compound & symmetry & case & method & computed band gap [eV] \\
\hline
Al₄As₂PSb & R3m, #160 & at 6 GPa & HSE & 0.8 \\